Computed values

Calculations on the (010) surface plane of MoPt5 intermetallic (Cmmm, orthorhombic) (5.9 Å thick film) with DFT-PBEsol yield a surface energy of 2.00 J m⁻².
With hybrid DFT (HSE06), we obtain for Zr2PbC MAX phase(11-20) (5.1 Å thick film) (remark: doubtful: it includes the strain energy of another functional's geometry) a surface energy of 1.90 J m⁻².
Calculations on SnGe4Se4Te(11-20) (R3m, rhombohedral) (4.0 Å thick film) with DFT (r2SCAN) yield a surface energy of 0.20 J m⁻².
With hybrid DFT (HSE06), we obtain for MnCu2Al Heusler alloy(110) (4.1 Å thick film) (remark: doubtful: it includes the strain energy of another functional's geometry) a surface energy of 1.29 J m⁻².
With DFT-PBEsol, we obtain for the (11-20) surface of YHfN2 (R-3m) (6.5 Å film) a surface energy of 2.66 J m⁻².
With HISS, we obtain for the (11-20) surface plane of Hf3NbN4 (hafnium niobium nitride) (R-3m, rhombohedral) (7.9 Å thick film) (remark: doubtful: it includes the strain energy of another functional's geometry) a surface energy of 2.88 J m⁻².
Calculations on the (110) surface plane of WMnFeAl intermetallic (F-43m, cubic) (10.3 Å thick film) with DFT (LDA) (remark: doubtful: it includes the strain energy of another functional's geometry) yield a surface energy of 3.29 J m⁻².
With MACE-MPA-0 (machine-learned potential), we obtain for YHOS(010) (P21/m, monoclinic) (7.7 Å thick film) a surface energy of 0.67 J m⁻².
With hybrid DFT (HSE06), we obtain for the (10-11) surface of AlP3 (R-3m) (10.2 Å film) (remark: doubtful: it includes the strain energy of another functional's geometry) a surface energy of 0.49 J m⁻².
With hybrid DFT (HSE06), we obtain for In3NSb2(100) (I-4m2, tetragonal) (6.3 Å thick film) (remark: doubtful: it includes the strain energy of another functional's geometry) a surface energy of 0.39 J m⁻².
With HISS, we obtain for the (110) surface of TiTaMo2 (P4mm) (8.9 Å film) (remark: doubtful: it includes the strain energy of another functional's geometry) a surface energy of 2.73 J m⁻².
Calculations on the (110) surface of BaSr2CrF8 (P-1) (10.6 Å film) with HISS (remark: doubtful: it includes the strain energy of another functional's geometry) yield a surface energy of 0.32 J m⁻².
Calculations on the (010) surface plane of Ca3Al2Si2 (calcium aluminum silicide) (Immm, orthorhombic) (11.1 Å thick film) with PET-OMat-S (machine-learned potential) yield a surface energy of 0.77 J m⁻².
Calculations on the (0001) surface plane of Sc4Pd2Ag intermetallic (R-3m, rhombohedral) (7.4 Å thick film) with PET-OMat-S (machine-learned potential) yield a surface energy of 0.86 J m⁻².
With HISS, we obtain for CuAlSeTe(010) (Cc, monoclinic) (16.3 Å thick film) (remark: doubtful: it includes the strain energy of another functional's geometry) a surface energy of 0.43 J m⁻².
With DFT-PBEsol, we obtain for the (10-10) surface of Be3N2 (P63/mmc) (7.4 Å film) a surface energy of 1.87 J m⁻².
Calculations on the (100) surface plane of HfTaNb intermetallic (I4mm, tetragonal) (8.4 Å thick film) with DFT-PBEsol yield a surface energy of 2.28 J m⁻².
With optB88-vdW, we obtain for the (11-20) surface plane of CoNi2InSb (cobalt nickel indium antimonide) (P-6m2, hexagonal) (8.2 Å thick film) a surface energy of 1.28 J m⁻².
Calculations on the (001) surface plane of Rh8Co intermetallic (I4/mmm, tetragonal) (7.5 Å thick film) with DFT (LDA) (remark: not the ground state; doubtful: it includes the strain energy of another functional's geometry) yield a surface energy of 3.17 J m⁻².
Calculations on the (101) surface of PdAuIn4 (P4/mmm) (14.9 Å film) with vdW-DF3-opt2 (remark: doubtful: it includes the strain energy of another functional's geometry) yield a surface energy of 0.77 J m⁻².
Calculations on the (11-20) surface plane of TiMoC (titanium molybdenum carbide) (R3m, rhombohedral) (4.5 Å thick film) with HISS (remark: doubtful: it includes the strain energy of another functional's geometry) yield a surface energy of 3.38 J m⁻².
With r2SCAN+SOC, we obtain for the (100) surface plane of TaMo8 intermetallic (I4/mmm, tetragonal) (9.4 Å thick film) a surface energy of 3.58 J m⁻².
With DFT-PBEsol, we obtain for the (001) surface plane of HfNb2Ge (hafnium niobium germanide) (Cmcm, orthorhombic) (6.1 Å thick film) a surface energy of 2.45 J m⁻².
With BEEF-vdW, we obtain for the (100) surface plane of Fe3Co2Pt4 intermetallic (C2/m, monoclinic) (7.9 Å thick film) (remark: doubtful: it includes the strain energy of another functional's geometry) a surface energy of 2.09 J m⁻².